Computed values

LaY2ScO6 (space group Cm) by GGA-PBEsol => direction-averaged hole mass mh (harmonic mean) 1.078 m0
rhombohedral ZnCaAsCl (space group R3̄m, rhombohedral), isolated sheet, 2 monolayers by r²SCAN+D4 => direction-averaged hole mass mh (harmonic mean) 0.232 m0
trigonal TiLiNaF₆ (space group P312, trigonal) by r²SCAN (remark: doubtful) => direction-averaged hole mass mh (harmonic mean) 3.401 m0
monoclinic ZnCd₄Se₃S₂ (space group C2, monoclinic) by r²SCAN => direction-averaged hole mass mh (harmonic mean) 0.309 m0, ΔH_mix relative to Cd₄ZnS₅ (I4̄) and Cd₄ZnSe₅ (I4̄) 3.244 meV atom⁻¹
monoclinic U₂CaSrO₈ (space group P2/m, monoclinic) by rMS-RPBEl (remark: doubtful) => direction-averaged hole mass mh (harmonic mean) 3.292 m0
Mg2CdZn2Te5 (space group I-4m2) by TM => direction-averaged hole mass mh (harmonic mean) 0.335 m0
monoclinic AlGa₂AsS₃ (space group Cm, monoclinic) by MGGAC (remark: doubtful) => direction-averaged hole mass mh (harmonic mean) 0.850 m0
monoclinic HfTlS₂F (space group P2₁/m, monoclinic) by HLE16 (remark: doubtful) => direction-averaged hole mass mh (harmonic mean) 0.877 m0
triclinic GaAlLi₂SeTe₃ (space group P1, triclinic) by GGA-PBEsol => direction-averaged hole mass mh (harmonic mean) 0.400 m0, Hill shear modulus 13.26 GPa, VRH Young's modulus 34.98 GPa, maximum phonon frequency at Γ (simulation cell) 349.6 cm^-1, ΔH_mix relative to Li₂Al₂SeTe₃ (C2) and Li₂Ga₂SeTe₃ (C2) 0.403 meV atom⁻¹, Poisson's ratio (Hill) 0.319
tetragonal AlInCu₂Te₄ (space group I4̄2m, tetragonal) by r²SCAN => direction-averaged hole mass mh (harmonic mean) 0.230 m0
hexagonal Mn₂CsFrBr₆ (space group P6̄m2, hexagonal) by r²SCAN (remark: not the ground state; doubtful) => direction-averaged hole mass mh (harmonic mean) 1.258 m0
rhombohedral PtSnTiS₆ (space group R3, rhombohedral), isolated sheet, 1L nanosheet by r²SCAN+D3(BJ) => direction-averaged hole mass mh (harmonic mean) 0.512 m0
monoclinic Pb₂SrO₂Cl₂ (space group C2/m, monoclinic), isolated sheet, 1L nanosheet by HSE (remark: doubtful) => direction-averaged hole mass mh (harmonic mean) 6.739 m0
monoclinic Sc₂YH₃I₆ (space group Cm, monoclinic) by r²SCAN+D3(BJ) => direction-averaged hole mass mh (harmonic mean) 1.249 m0, Hill shear modulus 15.80 GPa, VRH Young's modulus 39.82 GPa, ΔH_mix relative to ScHI₂ (R3m) and YHI₂ (R3m) 8.185 meV atom⁻¹, Poisson's ratio (Hill) 0.260
triclinic Al₄Rb₃KAs₄O₂ (space group P1, triclinic) by GGA-PBEsol (remark: doubtful) => direction-averaged hole mass mh (harmonic mean) 0.434 m0
monoclinic InBi₂O₄F (space group C2/m, monoclinic) by SG4 => direction-averaged hole mass mh (harmonic mean) 1.563 m0
rhombohedral CsBrF₆ (space group R3̄m, rhombohedral) by r²SCAN (remark: doubtful) => direction-averaged hole mass mh (harmonic mean) 3.107 m0
SrCaAs2P4 (space group P1) by r²SCAN => direction-averaged hole mass mh (harmonic mean) 0.467 m0, Hill shear modulus 28.93 GPa, VRH Young's modulus 72.82 GPa, ΔH_mix relative to CaAsP₂ (P1̄) and SrAsP₂ (P1̄) 6.838 meV atom⁻¹, Poisson's ratio (Hill) 0.259, aggregate compressional wave velocity VP 4.921 km s⁻¹
tetragonal Ga₂MgGeN₄ (space group I4̄2m, tetragonal) by vdW-DF-cx => direction-averaged hole mass mh (harmonic mean) 0.514 m0
trigonal Zr₂LiN₃ (space group P3̄m1, trigonal) by r²SCAN (remark: doubtful) => direction-averaged hole mass mh (harmonic mean) 0.807 m0
orthorhombic Al₅P₂AsSb₂ (space group Imm2, orthorhombic) by GGA-PBEsol => direction-averaged hole mass mh (harmonic mean) 0.316 m0, Hill shear modulus 36.63 GPa, VRH Young's modulus 93.18 GPa, Poisson's ratio (Hill) 0.272, Vickers hardness (empirical model) 5.531 GPa
orthorhombic Ag₂Sr₂TeSBr₂ (space group Imma, orthorhombic) by r²SCAN => direction-averaged hole mass mh (harmonic mean) 0.698 m0
orthorhombic Sr₂Li₂AsP (space group Pmc2₁, orthorhombic) by r²SCAN => direction-averaged hole mass mh (harmonic mean) 0.390 m0, Hill shear modulus 29.52 GPa, VRH Young's modulus 72.20 GPa, maximum phonon frequency at Γ (simulation cell) 365.5 cm^-1, ΔH_mix relative to LiSrAs (Pnma) and LiSrP (Pnma) 2.856 meV atom⁻¹, Poisson's ratio (Hill) 0.223
hexagonal BiNaK₂ (space group P6₃/mmc, hexagonal) by r²SCAN => direction-averaged hole mass mh (harmonic mean) 0.616 m0
orthorhombic Ti₂Mg₂BaO₇ (space group Cmm2, orthorhombic) by GGA-PBEsol (remark: doubtful) => direction-averaged hole mass mh (harmonic mean) 1.508 m0
La3YLu4O12 (space group Pm) by r²SCAN => direction-averaged hole mass mh (harmonic mean) 1.151 m0
B4AsP3 (space group P-43m) by r²SCAN => direction-averaged hole mass mh (harmonic mean) 0.260 m0, median optical excitation energy 6.306 eV, ΔH_mix relative to BP (F4̄3m) and BAs (F4̄3m) 12.43 meV atom⁻¹
rhombohedral ScLuC₃N₆ (space group R3, rhombohedral) by TASK => direction-averaged hole mass mh (harmonic mean) 1.180 m0
orthorhombic GaB₂N₃ (space group Amm2, orthorhombic) by HSE => direction-averaged hole mass mh (harmonic mean) 1.907 m0
orthorhombic Ti₂PbO₅ (space group Pmmn, orthorhombic) by mBEEF => direction-averaged hole mass mh (harmonic mean) 1.846 m0
tetragonal SnLu₄GeTe₂ (space group I4̄, tetragonal) by OFR2 => direction-averaged hole mass mh (harmonic mean) 0.528 m0
tetragonal SnBa₄S₅ (space group I4/m, tetragonal) by GGA-PBEsol => direction-averaged hole mass mh (harmonic mean) 0.552 m0, median optical excitation energy 4.352 eV